D019 MoCo₃, aluminum at the molybdenum position (AlMo), 1 in 6 by r2SCAN => energy of substitution -0.59 eV
Ba₂MgPtO₆ (space group Fm3̄m), tin at the magnesium position (SnMg), 1 in 4 by PET-OMat-S (machine-learned potential) => energy of substitution 1.24 eV
Cu₂SnTe₃ (space group Cm), selenium at the tellurium position (SeTe) (next to 3 Cu and 1 Sn), 1 in 15 by PBEsol => energy of substitution -0.25 eV
CaIrAl₄Si₂ (space group P4/mmm), lead at the silicon position (PbSi), 1 in 8 by HSE06 => energy of substitution 1.18 eV
Sc₂TiRu₃Si₃ (space group Cm), arsenic at the silicon position (AsSi) (next to 3 Ru, 4 Sc and 2 Ti), 1 in 9 by HSE06 => energy of substitution -0.24 eV
ZrNi₂Si₂ (space group I4/mmm), tin at the nickel position (SnNi), 1 in 10 by r2SCAN => energy of substitution 3.27 eV
ordered K₀.₅Na₀.₅C (space group Pnma), strontium at the potassium position (SrK), 1 in 8 by r2SCAN => energy of substitution 0.62 eV
AuCu₄In (space group F4̄3m), cadmium at the indium position (CdIn), 1 in 4 by r2SCAN => energy of substitution 0.12 eV